DFT results

Crystal  Symmetry  Case  Functional  E_surf [J/m²]
SnCu2CaGeTe4  P1, no. 1  (111) surface plane  r2SCAN+rVV10  0.44
L12 PtCo3  -  (221) surface plane  DFT (r2SCAN)  2.27
beta-SO3  P21/c  (10-3) surface  r2SCAN+rVV10  0.13
AuOs2Zr3Sb3  Imm2, no. 44  (100) surface plane  DFT (PBEsol)  1.69
cinnabar (mercury(II) sulfide)  -  (10-10) surface plane  DFT (r2SCAN)  0.16
spinel Rh2MgO4  -  (111) surface plane  r2SCAN+rVV10  2.19
Pd3GeO8  R-3m  (0001) surface  DFT (r2SCAN)  1.47
Sc2LaBaTlSe2S4  Cc, no. 9  (22-1) surface plane  DFT (r2SCAN)  0.51
Au2Pd5O8  C2/m, no. 12  (42-1) surface plane  DFT (r2SCAN)  1.07
V2TiO6  P42/mnm, no. 136  (210) surface plane  DFT (r2SCAN)  0.73
tristrontium diarsenate  R-3m, no. 166  (11-20) surface plane  DFT (r2SCAN)  0.78
Pt4PdS5  P42/mmc, no. 131  (105) surface plane  DFT (r2SCAN)  0.88